{"formula": "In7P4As2Sb", "sg": "Cm, no. 8", "case": "neutral In vacancy (V_In) (site 6 of 7), 42-atom cell, μi = μi(pure element)", "xc": "SevenNet-l3i5 (machine-learned potential)", "formation energy [eV]": 2.75}
{"formula": "cubic Rb2TiF6", "case": "neutral O at an interstitial site (O_i), 36-atom cell, μi = μi(pure element)", "xc": "SevenNet-0 (machine-learned potential)", "formation energy [eV]": 2.26}
{"formula": "Y2Ir4GeSi3", "sg": "P-4m2, no. 115", "case": "neutral Si self-interstitial (Si_i), 30-atom cell, μi = μi(pure element)", "xc": "r²SCAN-L", "remark": "doubtful: it includes the strain energy of another functional's geometry", "formation energy [eV]": 2.49}
{"formula": "VCdI4", "case": "neutral Cd vacancy (Vac_Cd) in a sheet, 36-atom cell, μi = μi(pure element)", "xc": "WC", "remark": "doubtful: it includes the strain energy of another functional's geometry", "formation energy [eV]": 0.99}
{"formula": "Nb5Ga2Sb", "sg": "I4/mcm, no. 140", "case": "neutral Sb vacancy (V_Sb), 32-atom cell, μi = μi(pure element)", "xc": "SevenNet-l3i5 (machine-learned potential)", "formation energy [eV]": 4.28}
{"formula": "TiCu6Al6", "sg": "C2/m, no. 12", "case": "neutral C at an interstitial site (C_i), 26-atom cell, μi = μi(pure element)", "xc": "PET-OMat-S (machine-learned potential)", "formation energy [eV]": 1.64}
{"formula": "Si5C3", "sg": "P3m1, no. 156", "case": "neutral C antisite on the Si site (C_Si) (site 5 of 5), supercell of 32 atoms, under silicon-rich conditions", "xc": "DFT (LDA)", "remark": "doubtful: it includes the strain energy of another functional's geometry", "formation energy [eV]": 3.66}
{"formula": "TaNb2Mn3", "sg": "P4/mmm, no. 123", "case": "neutral Mn vacancy (V_Mn) (next to 4 Nb and 4 Ta), 24-atom cell, μi = μi(pure element)", "xc": "MS1", "remark": "doubtful: it includes the strain energy of another functional's geometry", "formation energy [eV]": 2.43}
{"formula": "Hf2Pd3Ag", "sg": "P4mm, no. 99", "case": "neutral Ag vacancy (V_Ag), 24-atom cell, μi = μi(pure element)", "xc": "DFT-r2SCAN", "formation energy [eV]": 1.60}
{"formula": "InGa2As3", "sg": "Pmm2, no. 25", "case": "neutral Ga antisite on the In site (Ga_In), 24-atom cell, μi = μi(pure element)", "xc": "DFT-r2SCAN", "formation energy [eV]": -0.16}
{"formula": "Zr2InS4", "sg": "P2/m, no. 10", "case": "neutral S vacancy (V_S) (site 1 of 2), 28-atom cell, μi = μi(pure element)", "xc": "MS1", "remark": "doubtful: it includes the strain energy of another functional's geometry", "formation energy [eV]": 3.58}
{"formula": "In4Ga2PAs5", "sg": "P1, no. 1", "case": "neutral In vacancy (V_In) (site 2 of 4), 36-atom cell, μi = μi(pure element)", "xc": "PET-MAD-S 1.6 (machine-learned potential)", "formation energy [eV]": 3.95}
{"formula": "WPd12In3", "sg": "P4/mmm, no. 123", "case": "neutral Pd vacancy (V_Pd) (site 5 of 5), 32-atom cell, μi = μi(pure element)", "xc": "MS-B86bl", "remark": "doubtful: it includes the strain energy of another functional's geometry", "formation energy [eV]": 1.25}
{"formula": "Sr2PdZn", "sg": "R3m, no. 160", "case": "neutral Zn antisite on the Pd site (Zn_Pd), 28-atom cell, μi = μi(pure element)", "xc": "DFT-HSE06", "remark": "doubtful: it includes the strain energy of another functional's geometry", "formation energy [eV]": 1.47}
{"formula": "Sr2Ir4InGe3", "sg": "P-4m2", "case": "neutral Ir vacancy (site 1 of 3), 30-atom cell, from the pure elements", "xc": "DFT-r2SCAN", "formation energy [eV]": 1.39}
{"formula": "YSc2GaN4", "sg": "Pm, no. 6", "case": "neutral Y antisite on the Ga site (Y_Ga), 32-atom cell, μi = μi(pure element)", "xc": "rev-vdW-DF2", "remark": "doubtful: it includes the strain energy of another functional's geometry", "formation energy [eV]": -2.73}
{"formula": "Nb3WSeTe7", "sg": "Cm, no. 8", "case": "neutral Te self-interstitial (Te_i), 36-atom cell, μi = μi(pure element)", "xc": "rVV10", "formation energy [eV]": 2.25}
{"formula": "CdZn3S2Te2", "sg": "Pm, no. 6", "case": "neutral Cd self-interstitial (Cd_i), 32-atom cell, μi = μi(pure element)", "xc": "DFT-HSE06", "formation energy [eV]": 2.56}
{"formula": "Zn5SSe2Te2", "sg": "Cm, no. 8", "case": "neutral Te self-interstitial (Te_i), 30-atom cell, μi = μi(pure element)", "xc": "AM05", "remark": "doubtful: it includes the strain energy of another functional's geometry", "formation energy [eV]": 2.37}
{"formula": "MgPd2As", "sg": "Pnma, no. 62", "case": "neutral Mg antisite on the As site (Mg_As), 32-atom cell, μi = μi(pure element)", "xc": "PET-MAD-S 1.6 (machine-learned potential)", "formation energy [eV]": 0.42}
{"formula": "HfNbIn", "sg": "I4mm, no. 107", "case": "neutral Hf antisite on the In site (Hf_In), 27-atom cell, μi = μi(pure element)", "xc": "MACE-MPA-0 (machine-learned potential)", "formation energy [eV]": 0.27}
{"formula": "WMo2VSe8", "sg": "Pmm2, no. 25", "case": "neutral Se vacancy (Vac_Se) (next to 2 Mo and 1 V), 24-atom cell, μi = μi(pure element)", "xc": "rVV10", "formation energy [eV]": 2.58}
{"formula": "Zr4N3", "sg": "C2/m, no. 12", "case": "neutral H at an interstitial site (H_i), supercell of 42 atoms, under zirconium-rich conditions", "xc": "PET-OMAD-S (machine-learned potential)", "formation energy [eV]": -0.60}
{"formula": "Sr2Rh5Ge4", "sg": "Fmmm, no. 69", "case": "neutral Rh vacancy (V_Rh) (site 3 of 3), 33-atom cell, μi = μi(pure element)", "xc": "DFT-PBEsol", "formation energy [eV]": 1.63}